| formula | system | method | remark | result |
|---|---|---|---|---|
| elementary step SiH3N(CH3)2* → N(CH3)2* + SiH3* on the Si-terminated tetragonal MoSi2(112) slab bearing 16.9 additional Si adatoms per nm² | supercell area of 1.24 nm² | harmonic transition-state theory on rev-vdW-DF2 | this method missed its lab check on clean surfaces' barriers; the surface itself rearranges; the layer has a lower arrangement that the search missed; the layer rearranges into a lower form than its reference; may be too fast, as any rise to the separated fragments isn't counted | log10(kf/s⁻¹) at 200 °C 7.5; log10(kf/s⁻¹) at 300 °C 8.3; log10(kf/s⁻¹) at 400 °C 8.8 |
| reaction Ru(PhEt)(chd)* → Ru(chd)* + PhEt* on Ru(0001) precovered with 3.8 NH per nm² | 1.59 nm² cell, PhEt: ethylbenzene, chd: 1,3-cyclohexadiene | harmonic transition-state theory on RPBE//rev-vdW-DF2 | may be too fast, as any rise to the separated fragments isn't counted; the reactant is unbound in this method, so this means little | log10(kf/s⁻¹) at 200 °C -0.3; log10(kf/s⁻¹) at 300 °C 2.0; log10(kf/s⁻¹) at 400 °C 3.6 |
| HCOOH(a) → COOH(a) + H(a) on the Mo(321) surface with a preadsorbed iodine density of 5.4 atoms/nm² | supercell area of 1.11 nm² | harmonic transition-state theory on optB88-vdW//rev-vdW-DF2 | the same calculation in rev-vdW-DF2 missed its lab check on clean surfaces' barriers; the layer rearranges into a higher form than its reference, and a lower one may exist; no saddle, as the path falls straight to the products | log10(kf/s⁻¹) at 200 °C 10.8; log10(kf/s⁻¹) at 300 °C 11.2; log10(kf/s⁻¹) at 400 °C 11.4; log10 of the reverse rate constant in s⁻¹ at 300 °C, per site at unit coverages 5.9 |
| reaction Rh(EtCp)(CO)2* → Rh(cyclo[C(CHCH3)CHCHCHCH])(CO)2* + H* on Rh(111) precovered with 10.2 H per nm² | supercell area of 1.57 nm² | harmonic transition-state theory on rev-vdW-DF2 | this method missed its lab check on clean surfaces' barriers; may be too fast, as any rise to the separated fragments isn't counted | log10(kf/s⁻¹) at 200 °C 8.3; log10(kf/s⁻¹) at 300 °C 9.1; log10(kf/s⁻¹) at 400 °C 9.6; log10 of the reactive sticking coefficient at 300 °C, neglecting site blocking by the layer 0.0 |
| reaction Ir(cod)(Cp)* → Ir(cyclo[CCH2CH2CHCHCH2CH2CH])(Cp)* + H* on Ir(211) precovered with 5.5 H per nm² | 1.82 nm² cell, cod: 1,5-cyclooctadiene | harmonic transition-state theory on RPBE//rev-vdW-DF2 | an adsorbate's ring lies on the surface, and has nearly left its metal; the barrier may be far too high, as the path may not begin at the reactant's lowest pose; may be too fast, as any rise to the separated fragments isn't counted; the reactant is unbound in this method, so this means little | log10(kf/s⁻¹) at 200 °C 8.3; log10(kf/s⁻¹) at 300 °C 9.1; log10(kf/s⁻¹) at 400 °C 9.6 |
| reaction Co(Me-amd)2* → Co(Me-amd)* + Me-amd* on Si-terminated CoSi2(111) precovered with 8.1 H per nm² | 1.49 nm² cell, Me-amd: N,N'-dimethylacetamidinate | harmonic transition-state theory on RPBE//rev-vdW-DF2 | it may split as it lands; the layer has a lower arrangement that the search missed; the saddle has no imaginary mode on a rigid slab; may be too fast, as any rise to the separated fragments isn't counted | log10(kf/s⁻¹) at 200 °C 5.8; log10(kf/s⁻¹) at 300 °C 6.9; log10(kf/s⁻¹) at 400 °C 7.6 |
| Al(CH3CH(CH2)CH3)2(ad) + RuF5(ad) → Al(CH3CH(CH2)CH3)2F(ad) + RuF4(ad) on RuAl(110) (Al/Ru-terminated) | - | harmonic transition-state theory on optB88-vdW//rev-vdW-DF2 | the same calculation in rev-vdW-DF2 missed its lab check on barriers; a lower minimum lies just before the saddle | base-10 logarithm of the per-site forward rate constant in s⁻¹ at 200 °C and unit coverages 11.4; base-10 logarithm of the per-site forward rate constant in s⁻¹ at 300 °C and unit coverages 11.7; base-10 logarithm of the per-site forward rate constant in s⁻¹ at 400 °C and unit coverages 12.0 |
| reaction CH3* → CH2* + H* on Si-terminated Mo3Si(110) precovered with 7.4 CH3 per nm² | supercell area of 1.35 nm² | harmonic transition-state theory on rev-vdW-DF2 | this method missed its lab check on clean surfaces' barriers; the layer has a lower arrangement that the search missed; the barrier may be too high, as the path starts above the reactants' lowest state | log10(kf/s⁻¹) at 200 °C 3.3; log10(kf/s⁻¹) at 300 °C 5.0; log10(kf/s⁻¹) at 400 °C 6.2 |
| the reaction Ni(EtCp)2* → Ni(EtCp)* + (EtCp)* on Al/Ni-terminated NiAl(110) precovered with 21.9 Ni per nm² | 1.64 nm² cell | harmonic transition-state theory on optB88-vdW//rev-vdW-DF2 | the same calculation in rev-vdW-DF2 missed its lab check on clean surfaces' barriers; the program warned about an electronic state; the path may rise further; only an estimate, as no saddle converged; may be too fast, as any rise to the separated fragments isn't counted | log10(kf/s⁻¹) at 200 °C 2.7; log10(kf/s⁻¹) at 300 °C 4.4; log10(kf/s⁻¹) at 400 °C 5.6; log10 γ at 300 °C, γ = reaction probability per gas-surface collision 0.0 |
| reaction Al(C2H5)2(acac)* → Al(C2H5)(acac)* + C2H5* on Al/Cu-terminated θ-CuAl2(101) | acac: acetylacetonate | harmonic transition-state theory on rev-vdW-DF2 | this method missed its lab check on barriers; the saddle has no imaginary mode on a rigid slab; the surface itself rearranges; the barrier may be too low, as DFT didn't follow the whole path; the barrier may be far too high, as the path may not begin at the reactant's lowest pose | log10(kf/s⁻¹) at 200 °C 1.7; log10(kf/s⁻¹) at 300 °C 3.5; log10(kf/s⁻¹) at 400 °C 4.8; log10 of the reverse rate constant in s⁻¹ at 300 °C, per site at unit coverages -1.8; log10 γ at 300 °C, γ = reaction probability per gas-surface collision -6.2 |